ZrHf₅C₃N₃ in #156, C_N⁰ defect (site 2 of 3), pure-element reservoirs, 36-atom supercell | DFT-r2SCAN | energy of formation: 1.27 eV
Zn₇S₅Se₂ in #44, V_Se⁰ defect, pure-element reservoirs, 28-atom supercell | DFT-PBEsol | energy of formation: 3.57 eV
ordered Hf₀.₂Ti₀.₈C in #12, V_Ti⁰ defect (site 1 of 2), pure-element reservoirs, 30-atom supercell | PET-OMat-S (machine-learned potential) | energy of formation: 8.50 eV
Ni2AgCuAl6 in P3m1, neutral Ni vacancy (site 1 of 2), 40-atom cell, from the pure elements | DFT-PBEsol | energy of formation: 1.99 eV
ordered In₀.₇₅Ga₀.₂₅As in #25, Gaᵢ⁰ defect, pure-element reservoirs, 32-atom supercell | DFT (LDA) (remark: doubtful: it includes the strain energy of another functional's geometry) | energy of formation: 1.71 eV
AcOH in #166, Acᵢ⁰ defect, pure-element reservoirs, 24-atom supercell | DFT-r2SCAN | energy of formation: 5.26 eV
Rh2PtIn in I4/mmm, neutral In vacancy, 32-atom cell, from the pure elements | r²SCAN+SOC | energy of formation: 2.86 eV
TaTiSb in #139, V_Ti⁰ defect, pure-element reservoirs, 30-atom supercell | DFT-PBEsol | energy of formation: 1.28 eV
Hf2ZrTiS8 in P3m1, neutral S vacancy (site 2 of 8), 36-atom cell, from the pure elements | SevenNet-l3i5+D3(BJ) (machine-learned potential) | energy of formation: 3.52 eV
Y₂SbTe in #166, Te_Sb⁰ defect, pure-element reservoirs, 28-atom supercell | MS-B86bl (remark: doubtful: it includes the strain energy of another functional's geometry) | energy of formation: -0.24 eV
ordered Sn₀.₂₅Ge₀.₇₅Se₀.₂₅Te₀.₇₅ in #8, Ge_Sn⁰ defect, pure-element reservoirs, 48-atom supercell | DFT-PBEsol | energy of formation: 0.34 eV
Ga₂ZnRhSc₄ in #166, Ga_Rh⁰ defect, pure-element reservoirs, 32-atom supercell | r²SCAN+SOC | energy of formation: 0.65 eV